Computed values

We ran vdW-DF2 on the calcium gallium germanide Ca$_{4}$Ga$_{3}$Ge (space group Pmm2) (on the lattice of Sr4Ga3Ge) and found that its density of electronic states g(E) within roughly 0.2 eV on either side of the Fermi level is 0.657 states/eV per atom.
When the nickel hafnium silicide Ni$_{4}$HfSi$_{3}$ (space group Cmm2) is calculated with HSE06 (remark: doubtful: it relaxed to a cell whose proportions differ from the given one's by over 8%), the density of electronic states g(E) within roughly 0.2 eV on either side of the Fermi level is 0.279 states/eV per atom.
We ran HSE06 on LaNi$_{2}$Ga intermetallic (space group P6$_{3}$/mmc) and found that its density of electronic states g(E) within roughly 0.2 eV on either side of the Fermi level is 0.548 states/eV per atom.
We ran r2SCAN on the niobium chromium carbide Nb$_{3}$CrC$_{3}$ (space group R3m) (+1.5% biaxial strain in the (0001) plane) and found that its density of electronic states g(E) within roughly 0.2 eV on either side of the Fermi level is 0.344 states/eV per atom, its ΔE vs. the undeformed cell is 9.222 meV/atom and its mean in-plane normal stress in the tension-positive convention is 8.280 GPa.
We ran HSE06 on AuTl intermetallic (space group Pnma) and found that its density of electronic states g(E) within roughly 0.2 eV on either side of the Fermi level is 0.315 states/eV per atom, its modulus of rigidity (Hill average) is 7.01 GPa, its Young's modulus (Voigt–Reuss–Hill average) is 19.96 GPa, its ν$_{VRH}$ is 0.424, its longitudinal wave speed c$_{L}$ in a polycrystal is 1.970 km/s and its transverse acoustic velocity v$_{T}$ in polycrystalline form is 0.715 km/s.
We ran HSE06 on the scandium hafnium gold silicide ScHfAu$_{4}$Si$_{2}$ (space group Amm2) and found that its density of electronic states g(E) within roughly 0.2 eV on either side of the Fermi level is 0.221 states/eV per atom.
We ran r²SCAN+rVV10 on Rh3NiAl6 (space group Amm2) and found that its density of electronic states g(E) within roughly 0.2 eV on either side of the Fermi level is 0.434 states/eV per atom.
When ScNi$_{2}$ intermetallic (space group Fd-3m) (at 10 GPa) is calculated with LDA, the density of electronic states g(E) within roughly 0.2 eV on either side of the Fermi level is 0.615 states/eV per atom.